Calculated properties

LDA predicts that H₂SeCl (space group P1) (at 8 GPa) has a minimum optical phonon frequency ω_min at the Γ point (imaginary modes negative) of 45.94 cm-1.